PET-OMAD-S (machine-learned potential) gives platinum-site silver in Mo6PtAl in Pm-3, no. 200 (on 1 of 4 sublattice sites) a ΔE_sub of 2.30 eV.
DFT-PBEsol gives germanium-site arsenic in A15 Nb3Ge in Pm-3n, no. 223 (on 1 of 8 sublattice sites) a ΔE_sub of -0.34 eV.
r²SCAN+rVV10 gives indium-site lead in delafossite AgInO2 (on 1 of 7 sublattice sites) a ΔE_sub of 2.50 eV.
PET-MAD-S 1.6 (machine-learned potential) gives sulfur-site phosphorus in ordered PtS0.5Se1.5 in P3m1, no. 156 (on 1 of 4 sublattice sites) (remark: doubtful: it includes the strain energy of another functional's geometry) a ΔE_sub of 0.34 eV.
DFT-PBE gives Sr substituting for Ca in CaB6 in Pm-3m (1 in 8) a ΔE_sub of -0.27 eV.
DFT-r2SCAN gives F substituting for O (site 1 of 2) in SrCa2Cu3O6 in P2/m (1 in 12) a ΔE_sub of -1.40 eV.
rev-vdW-DF2 predicts that germanium-site gallium (next to 1 Ge and 3 Si) in ordered Ge0.4Si0.6 in C2/m, no. 12 (on 1 of 12 sublattice sites) (remark: doubtful: it includes the strain energy of another functional's geometry) has a ΔE_sub of 0.33 eV.
vdW-DF-C09 gives zirconium-site niobium in C15 ZrV2 in Fd-3m, no. 227 (on 1 of 8 sublattice sites) (remark: doubtful: it includes the strain energy of another functional's geometry) a ΔE_sub of -0.17 eV.